Simulation summary

At the DFT (PBEsol) level, Cs<sub>2</sub>AuAsI<sub>6</sub> [P4/mmm] (P4/mmm ordered phase, 67% dissimilar pairs) shows a volume per atom of 37.8 Å3/atom.
According to PET-MAD-S 1.6 (machine-learned potential), GeHf2C2Sn [Imm2] (remark: without LO-TO splitting) has a top zone-centre optical mode of 667 cm-1.
According to PBE+D3(BJ), InTeI [P2<sub>1</sub>/c] has a m<sub>h</sub>* (harmonic average over directions) of 0.580 m_e.
According to DFT (PBE), Sr<sub>2</sub>TiNbO<sub>6</sub> (strontium titanium niobium oxide) [P4/mmm] has an E<sub>form</sub> of -3.03 eV/atom.
According to CHGNet 0.3.0 (machine-learned potential), NiFe<sub>3</sub>O<sub>6</sub> (nickel iron oxide) [R3] (remark: without LO-TO splitting) has a top zone-centre optical mode of 460 cm-1.
According to PET-MAD-S 1.6 (machine-learned potential), stannic sulfide (SnS<sub>2</sub>) [I-42d] (remark: doubtful: it relaxed to a cell whose proportions differ from the given one's by over 8%) has a volume per atom of 28.2 Å3/atom.
At the PBE+D3(BJ) level, TiSSe [P-3m1] ([1-100] axis strained uniaxially by -2%) shows a near-Fermi-level density of states (DOS, window half-width ≈ 0.2 eV) of 0.282 states/eV per atom, a strain energy of 3.243 meV per atom and a uniaxial tensile stress (negative in compression) of -2.510 GPa.
According to SevenNet-0 (machine-learned potential), maslovite (PtBiTe) ((001)-plane biaxial strain: -0.5%) has a volume per atom of 25.6 Å3/atom.